KNa2Sb (Fm-3m): calculated and measured properties

Lattice constant a
- calculated, r²SCAN: 7.707 Å
- calculated, PBEsol: 7.686 Å
- expt.: 7.727 Å (X-ray diffraction)
- expt.: 7.723 Å (DO3 type, cubic)

Band gap
- calculated, LDA: 0.92 eV
- calculated, rSCAN: 1.32 eV
- calculated, LDA (VWN): 0.64 eV
- calculated, HSE03: 1.37 eV
- calculated, SCAN: 1.35 eV
- calculated, HSE06: 1.41 eV
- calculated, PBEsol+D3(BJ): 1.11 eV
- calculated, r²SCAN+rVV10: 1.49 eV
- calculated, HSE12: 1.63 eV
- calculated, PBE: 0.66 eV
- calculated, PBEsol: 0.77 eV
- calculated, GLLB-SC: 2.53 eV
- calculated, r²SCAN: 1.44 eV
- calculated, GW (G₀W₀@PBE): 1.59 eV
- expt.: 1.0 eV